r²SCAN run on V₄W₂Ga₃C₃ in C2/c, #15 finished: worst-axis ρ0λ = 32.2 ×10⁻¹⁶ Ω m²
r²SCAN run on FePt₁₂Cu₃ in P4/mmm, #123 finished: worst-axis ρ0λ = 10.9 ×10⁻¹⁶ Ω m², spin polarisation of the current = 23 %
r²SCAN run on Sc6WSb2 in P-62m finished: worst-axis ρ0λ = 133 ×10⁻¹⁶ Ω m²
r2SCAN+rVV10 run on Y₅Bi₄As in I4/mmm, #139 finished: worst-axis ρ0λ = 99.0 ×10⁻¹⁶ Ω m²
r²SCAN run on La₄Pd₂Sn₅ in C2/m, #12 finished: worst-axis ρ0λ = 65.9 ×10⁻¹⁶ Ω m²
r²SCAN run on ScZrAu₂ in P4/mmm, #123 finished: worst-axis ρ0λ = 27.1 ×10⁻¹⁶ Ω m², spin polarisation of the current = -1 %
r²SCAN run on Zr₆NiSn₂H₁₀ in P6̄2c, #190 finished: worst-axis ρ0λ = 38.6 ×10⁻¹⁶ Ω m²
r²SCAN run on AuSnF in C2 finished: worst-axis ρ0λ = 38.3 ×10⁻¹⁶ Ω m²